With MACE-MPA-0 (machine-learned potential), we obtain for InGaS3 (R-3, no. 148) a bulk modulus of 79 GPa. Calculations on SnSiTe (P4/nmm, no. 129) with LAK (remark: doubtful: it includes the strain energy of another functional's geometry) yield a formation energy of 0.45 eV/atom.